crystal	case	method	contribution of silver 5s atomic orbitals to the molecular orbital that loses an electron on vertical ionization [%]	contribution of phosphorus 3s atomic orbitals to the molecular orbital that loses an electron on vertical ionization [%]	contribution of phosphorus 3p atomic orbitals to the molecular orbital that loses an electron on vertical ionization [%]	contribution from outside the free atoms' occupied shells to the orbital emptied by vertical ionisation [%]	RMS radius of the vertically ionized orbital [angstrom]
gaseous Ag(PH3)	name: (phosphine)silver	ωB97M-V//ωB97X-D3(BJ)	82	6	5	7	2.1